Calculated properties

1. cubic BiPdS in P2_13, (100) surface: r²SCAN O adsorption energy (r2SCAN) 1.79 eV, ΔE_ads(CO) at the r²SCAN level -0.63 eV, difference in adsorption energy (O minus CO) at the r2SCAN level 2.423 eV
2. cubic Th in Fm-3m, (311) surface: r2SCAN+rVV10 surface energy 1.5 J/m²
3. hexagonal TaV2C in P6_3/mmc, (10-11) surface: r²SCAN surface energy 2.8 J/m²
4. Ba3SbBO3 in P63/mmc: HSE06 calculated energy gap 2.4 eV
5. trigonal LiNb2S4 in P-3m1: r²SCAN shear modulus G 34 GPa, elastic modulus 82 GPa
6. orthorhombic MgPa2O6 in Immm: r²SCAN formation energy -3.7 eV atom⁻¹
7. hexagonal V3SiC2 in P6_3/mmc, dilute F solute: r²SCAN E_sol(F_C) -2.09 eV, ΔH_sol(F on C site) at saturation 2.10 eV, misfit volume of substitutional fluorine on the carbon sublattice 8.0 Å3
8. rhombohedral CsYSe2 in R-3m: r2SCAN+rVV10 mean atomic volume 32 Å3/atom
9. tetragonal BaBrCl in P4/nmm: r2SCAN+rVV10 compression modulus 33 GPa
10. hexagonal LiTaO2 in P6_3/mmc: r2SCAN+rVV10 mean atomic volume 9 Å3/atom
11. orthorhombic BiPd3O6 in Cmmm, neutral V_O, O-rich: r²SCAN formation enthalpy 1.5 eV
12. rhombohedral Mg2NCl in R-3m, (0001) surface: r2SCAN+rVV10 surface energy 0.6 J/m²